DFT results

compound  symmetry  system  functional  remark  result
rhombohedral In3BP4  R3m, No. 160  -  PBEsol  -  volume per atom 22 Å^3/atom
RbMgBiCl6  P312  -  PBEsol+D3(BJ)  doubtful: it relaxed to a cell whose proportions differ from the given one's by over 8%  volume per atom 30 Å^3/atom
monoclinic ZrTaW2C4  C2/m, No. 12  -  r2SCAN  -  E_form -0.4 eV per atom
monoclinic K2Li2HfS4  C2/m, No. 12  [010]–[001] shear strain: +2.25%  HSE06  -  calculated Eg^dir 2.459 eV; strain energy per atom 0.482 meV per atom; shearing stress (τ) 0.319 GPa
tetragonal In5BP2As4  P4mm, No. 99  -  MACE-MPA-0 (machine-learned potential)  -  E_form 0.2 eV per atom
cubic USn  Pm-3m, No. 221  -  optB86b-vdW  -  density of states N(E) averaged over approximately EF ± 0.2 eV 2.538 states/eV per atom; average Fermi velocity 1.483 10⁵ m/s; spin polarization ratio near the Fermi energy 67.12 %; largest local magnetic moment (spin contribution) 2.643 μB; energy relative to the P4/mmm phase 100.6 meV per atom
tetragonal Ag5FCl4  I4/mmm, No. 139  -  r2SCAN  -  electron effective mass 0.32 m_e
Sn3Si4Ge7  R3m  R3m order with 43% unlike pairs  r2SCAN  -  E_form 0.1 eV per atom
tetragonal Li3MgCr2Pd18  I4mm, No. 107  -  r²SCAN+rVV10  not the ground state  net magnetic moment μ 0.3 μB/atom
Cr13Sn3  Pm-3m  -  PBEsol+DMFT  -  largest paramagnetic-state d-shell local moment at long times 1.579 μB; largest instantaneous d-shell magnetic moment 2.608 μB; mass enhancement m*/m 1.845
cubic CaVO3  Pm-3m  -  PBEsol  -  volume per atom 11 Å^3/atom
trigonal Sn3Bi2Se6  P-31m, No. 162  -  PET-MAD-S 1.6 (machine-learned potential)  -  arithmetic mean of the Voigt and Reuss shear moduli 20.67 GPa; aggregate Young's modulus Y (VRH) 52.87 GPa; Voigt-Reuss-Hill Poisson ratio ν_VRH 0.279; aggregate compressional wave velocity VP 3.253 km/s; speed of sound (shear waves, polycrystal) 1.800 km/s; θD from the mean sound velocity 193.2 K